Calculated properties

According to band alignment in G0W0 (on r²SCAN's bands), the (010) surface of InAl2As3 (space group Cc) has an ionization energy (G0W0) of 6.15 eV and a one-shot GW electron affinity at the most stable facet of 3.89 eV.
At the r2SCAN level, Sc2CuGa3 (space group Pmm2, no. 25) shows a density of 5.90 g/cm³, an E_compound − E_competing phases of 31 meV per atom, an energy of cohesion of 4.01 eV atom⁻¹ and a Fermi-level density of states of 0.58 per eV per atom.
At the HSE06 level, LaCdPO (space group P4/nmm, no. 129) shows a computed E_gap of 2.2 eV.
According to HSE06 with spin-orbit coupling where it matters, averaged at 300 K, over all directions, Cu2InAlS4 (space group I-4, no. 82) has an average effective mass of holes with the HSE06 hybrid functional of 1.42 m0.
According to r2SCAN, Mg4RhAg3 (space group P4/mmm, no. 123) has a V/N of 17 Å³ per atom.
At the r2SCAN level, MnGe2 (space group I4/mcm, no. 140) shows a maximum local magnetic moment of 2.69 Bohr magnetons, a magnetisation μ_0M of 0.00 T, a spin polarization ratio at the Fermi energy (absolute value) of 0.00 % and an energy gain of the FM state over the most stable alternative spin configuration of -18 meV per magnetic atom.
According to HSE06, BiGaO3 (space group R3c) has a V/N of 12 Å³ per atom.
At the r2SCAN level, Cd2Ga2O5 (space group Pbca, no. 61) shows a density of 6.75 g/cm³, an E_compound − E_competing phases of 43 meV per atom and an energy of cohesion of 4.13 eV atom⁻¹.
At the HSE06 level, Bi2S3 (space group R-3m, no. 166) shows a computed smallest valence-to-conduction band separation at the same k-point of 1.28 eV and a computed E_g (with SOC) of 0.61 eV. Experiment gives Bi2S3 (Pnma) a smallest direct gap of 1.7 eV (electrodeposited film). Experiment gives Bi2S3 (orthorhombic, Pnma) a band gap of 1.3 eV.
At the r2SCAN level, K2AlF5 (space group P4/mmm, no. 123) shows a bulk modulus K of 31 GPa.
According to r²SCAN with the RPA's correction, neutral V_Pd in MoSi2-type HfPd2 has a formation energy of a neutral Pd vacancy including the random phase approximation correction of 2.28 eV.
According to r2SCAN, SrCaYRuO6 (space group Pc) has a density of 5.20 g/cm³, an E_compound − E_competing phases of 17 meV per atom and an energy of cohesion of 5.86 eV atom⁻¹.